First-principles data

KLaO2 [P63/mmc], Au_K, 1 in 8 | DFT-HSE06 (remark: doubtful: it includes the strain energy of another functional's geometry) | substitutional energy: 2.62 eV
CrS5SeTa2 [Cm], Bi_Se, 1 in 4 | rVV10 (remark: doubtful: the cell isn't fully relaxed) | substitutional energy: 1.56 eV
Fe2Pt [Fd-3m], Ag_Pt, 1 in 8 | DFT-r2SCAN | substitutional energy: 1.30 eV
CuHg2InS4 [Pmn21], Si_In, 1 in 4 | MACE-MPA-0+D3(BJ) (machine-learned potential) | substitutional energy: 0.28 eV
AgBiBr2S [Cmcm], Cl_S, 1 in 6 | vdW-DF-cx (remark: doubtful: it includes the strain energy of another functional's geometry) | substitutional energy: 0.16 eV
L12 Pd3Ti, Li_Ti, 1 in 8 | DFT-r2SCAN | substitutional energy: 0.65 eV
Al6Ca4O13 [I-43m], C_Al, 1 in 12 | r²SCAN+D3(BJ) | substitutional energy: 7.84 eV
AuOP2Y2 [C2/m], F_O, 1 in 6 | DFT-HSE06 | substitutional energy: 0.17 eV
C3Hf2Nb [P-3m1], Ti_Nb, 1 in 4 | DFT (LDA) (remark: doubtful: it includes the strain energy of another functional's geometry) | substitutional energy: -0.50 eV
AgB2Ba2O6 [C2/m], Ge_B, 1 in 6 | DFT-PBEsol | substitutional energy: 2.38 eV
Mg3Se4Zn [P-43m], Te_Se, 1 in 16 | DFT-r2SCAN | substitutional energy: 0.89 eV
Sc6GeSe2S3 [C2/m], Lu substituting for Sc (site 2 of 2), 1 in 18 | DFT-HSE06 (remark: doubtful: it includes the strain energy of another functional's geometry) | substitutional energy: 0.05 eV